Computed values

1. gaseous SnH3Et, name: ethyltrihydridotin: ωB97M-V//ωB97X-D3(BJ) (remark: the ion is at best metastable) H 1s share of the extra electron's orbital in the relaxed anion 41 %, Sn 5p share of the extra electron's orbital in the relaxed anion 36 %, Sn 5s share of the extra electron's orbital in the relaxed anion 15 %, share of the extra electron's orbital in the relaxed anion that lies outside the free atoms' occupied shells 8 %, root-mean-square radius of the extra electron's orbital in the relaxed anion 2.3 Å
2. β-Si3N4 (P63/m), interstitial H next to interstitial O, net spin 0 μB at charge +1 and 1 μB at charge 0: HSE06 (remark: one charge is never the lowest (negative U); such energies were too low in their lab check) vertical emission energy if radiative (electron capture at charge +1) 0.54 eV, vertical photoionization energy (hole release from charge +1) 5.22 eV